Calculated properties

AM05 gives a Sr_Rb center in tetragonal RbKCd₂As₂ [No. 99] (on 1 of 4 sublattice sites) a computed gap between filled and empty levels of 0.000 eV.